| compound | symmetry | case | theory | remark | result |
|---|---|---|---|---|---|
| tetragonal LiCuZnSiS4 | No. 82 | (110)-oriented surface | DFT-r2SCAN | - | surface energy 0.69 J/m² |
| TiV4MoO9 | P-3 | - | DFT-HSE06 | - | volume 10.3 Å³ per atom |
| rhombohedral Co3Al4 intermetallic | No. 166 | - | DFT-r2SCAN | - | bulk modulus 134 GPa |
| cubic gadolinium hafnium oxide Gd2Hf2O7 | No. 227 | - | DFT-r2SCAN | - | lowest optical vibration at Γ 36 cm⁻¹ |
| monoclinic Pt8Al intermetallic | No. 12 | (100)-oriented surface | DFT-r2SCAN | - | surface energy 1.97 J/m² |
| monoclinic chromium niobium selenide CrNb5Se8 | No. 6 | - | DFT-r2SCAN | the magnetic order is undecided | net magnetic moment 0.10 μB per atom |
| Li2YPt3 | P6/mmm | neutral Pt vacancy | DFT-r2SCAN | - | change of the net moment by a vacancy 0.00 μB |
| Sb2TeSe2 | P21/c | (010) surface | r2SCAN+rVV10 | - | ionization potential 5.16 eV |
| orthorhombic lithium copper aluminum sulfide Li3Cu2Al5S10 | No. 33 | - | DFT-r2SCAN | - | calculated band gap 2.83 eV |
| La4Ir9B2 | P-3m1 | - | r2SCAN+rVV10 | - | formation energy -0.76 eV per atom |
| BiCu2O4 | I41/a | - | DFT-PBEsol | - | volume 11.5 Å³ per atom |
| triclinic lithium iron tungsten oxide Li2FeW3O12 | No. 2 | - | r2SCAN+U | - | bulk modulus 99 GPa |
| hexagonal LiP3H2 | No. 178 | - | DFT-r2SCAN | - | net magnetic moment 0.00 μB per atom |
| Lu2UZrO8 | I-4 | - | DFT-HSE06 | - | net magnetic moment 0.00 μB per atom |
| triclinic Hf32O15N32 | No. 1 | (-111)-oriented surface | DFT-r2SCAN | - | surface energy 1.48 J/m² |
| triclinic Si3O3(PO4)2 | No. 1 | (1-11)-oriented surface | r2SCAN+rVV10 | may be polar | surface energy 1.62 J/m² |
| CsAsS3 | Immm | - | r2SCAN+rVV10 | - | volume 30.2 Å³ per atom |
| orthorhombic scandium hafnium germanide Sc2HfGe3 | No. 63 | (001)-oriented surface | DFT-r2SCAN | - | work function 3.44 eV |
| FeIrSi | Pnma | - | DFT-r2SCAN | - | net magnetic moment 1.01 μB per atom |
| In3GaS6 | I41/amd | (001) surface, another cut | DFT-r2SCAN | - | surface energy 0.39 J/m² |
| monoclinic cesium rhodium telluride CsRh48Te8 | No. 10 | - | r2SCAN+rVV10 | - | formation energy -0.08 eV per atom |
| monoclinic yttrium tungsten oxide Y2WO6 | No. 13 | (001)-oriented surface | DFT-r2SCAN | - | surface energy 1.14 J/m² |
| trigonal CuCd(OH)Cl2 | No. 164 | (0001)-oriented surface | HSE06, as a correction to r2SCAN+rVV10 | - | ionisation energy by HSE06 8.88 eV; electron affinity by HSE06 at the most stable face 7.30 eV |
| corundum-type Mg4Nb2O9 | - | neutral vacant Nb site | DFT-r2SCAN | - | change of the net moment by a vacancy 1 μB |